Simulation summary

At the ωB97M-V//ωB97X-D3(BJ) level, the gas-phase dissociation C3H8⁺ → nPr + H⁺ (parent molecule: propane) (remark: not checked against measurements) shows a fragmentation energy at 0 K of 7.05 eV.

At the RPBE level, a 4-atom Ti cluster on bare TiN(111), ending in Ti (unreacted with the surface) (remark: the same calculation in r2SCAN+rVV10 missed its lab check; the slab's magnetism may be an artefact) shows an energy of the heaped or upright form less the flat-lying form of 1.87 eV.

According to r2SCAN ΔSCF, a Ga atom (neighbours O at 1.86, 1.89, 1.89 and 1.92 Å; H at 1.80 Å; nearest metal Zn at 2.97 Å; 1.8 Å from the defect) at interstitial H (charge -1; as H on metal; nearest metals Ga at 1.8 Å, Zn at 1.8 Å, Zn at 2.0 Å, Ga at 2.7 Å and In at 3.5 Å) in a-InGaZnO<sub>4</sub> obtained at a quenching rate of 270 K ps⁻¹ (remark: not checked against measurements; a learned potential made the glass; usually not the lowest form at this charge; without the cell's charged background, about 0.2 eV higher per unit of positive charge) has a Ga 2p core-level binding energy shift relative to the Ga average in the defect-free film of -0.29 eV.

At the DD-r2SCAN level, Cr on Si's site in 3C-SiC (F-43m) (in its lowest form at each charge) (remark: not checked against measurements) shows a relaxation volume in charge state 0 of 2.9 Å³, a biaxial strain coefficient of the formation energy, (001) plane, tensile strain positive, charge state q = 0 of -58 meV/% and a strain derivative of the defect formation energy under uniaxial tension along [110], charge state 0 of -31 meV/%.

At the rev-vdW-DF2 level, N adatom on free-standing monolayer black phosphorus shows a charge state with the lowest formation energy at midgap E<sub>F</sub> of 0.00 e.

According to optB88-vdW on rev-vdW-DF2 geometries, an ordered monolayer of C6H6O (R-OH → RO* + ½ H2, R = phenyl) on (111) face of bare copper (4.55 molecules per nm², 2 per cell) (remark: not checked against measurements) has a ΔE<sub>rxn</sub> per molecule (vs uncoated surface + gas, negative if favourable) of -0.74 eV.

At the scalar-relativistic MP2 level, a two-atom system of uncharged P and Pb in free space (lowest electronic state found, head-on collision, by centre-of-mass energy) (remark: not checked against measurements) shows a r<sub>min</sub>(E = 300 eV) of 0.846 angstrom and a r<sub>min</sub>(E = 1000 eV) of 0.604 angstrom.

According to CCSD(T)//PBE0-D3(BJ), the gas-phase reaction NiCl2(OMe2) → NiCl2 + Me2O (remark: the program warned about an electronic state) has a bond dissociation enthalpy (BDE) at 298 K of 109.2 kJ/mol.

At the CCSD(T)//ωB97X-D3(BJ) level, the gas-phase ion-pair formation e⁻ + HfCl(NH3) → Hf(NH3)⁺ + Cl⁻ + e⁻ (remark: not checked against measurements; spin-contaminated) shows a thermochemical threshold at 0 K of 7.37 eV.

At the r2SCAN+rVV10 level, one In atom on defect-free freestanding single-layer GaSe (where it lands) shows a Bader charge of In of 0.53 e, a m<sub>Hirshfeld</sub>(In) of 0.23 μ_B, a total magnetic moment of 1 μ_B and a nearest-neighbor In–Se distance of 3.05 angstrom.

At the r2SCAN on PBEsol geometries level, B atoms randomly occupying interstitial sites in molybdenum (Mo) (Im-3m, No. 229) (12.0 per 100 lattice sites) shows an electronic density of states at the Fermi energy, N(E<sub>F</sub>) of 0.62 states/(eV atom).

According to rev-vdW-DF2, N adatom on Ru(0001) precovered with 5.9 NH per nm² (1.02 nm² cell) has a q<sub>ads</sub> (Bader) of -0.87 e, a ΔΦ (after minus before adsorption) of 0.15 eV and a harmonic ν<sub>max</sub> of the adsorbate of 568 cm-1.

According to HSE, Cl-decorated O vacancy near the interface of amorphous SiO<sub>2</sub> on amorphous InGaZnO<sub>4</sub> (1.6 Å into the amorphous SiO2 from interface 1) (remark: one site in one model; shallow levels aren't counted; includes a wider rearrangement of the stack) has a lowest-formation-energy charge state across the whole amorphous InGaZnO<sub>4</sub> band gap of 1 e.

At the GGA-PBEsol level, α-ThSi2-type lanthanum disilicide (remark: not checked against measurements) shows an aa component of the squared intraband plasma frequency, (ħω_p,aa)² of 28.0 eV² and a square of the intraband plasma energy along the c axis of 29.2 eV².

According to PBEsol + Boltzmann transport with a constant mean free path, Ca<sub>5</sub>Au<sub>4</sub> (P2<sub>1</sub>/c, No. 14) (r2SCAN structure, axes c < a < b) (remark: the same calculation in r2SCAN missed its lab check) has an apparent carrier concentration from the magnitude of the mean Hall coefficient at 295 K of 1.87 ×10²² cm⁻³ and a Hall mobility per nm of mean free path at 295 K of 1.30 cm² V⁻¹ s⁻¹.

At the ωB97M-V//ωB97X-D3(BJ) level, the gas-phase dissociation ZrMeF⁺ → ZrMe + F⁺ (remark: not checked against measurements; a ground state's spin is unsure) shows a fragmentation energy at 0 K of 17.50 eV.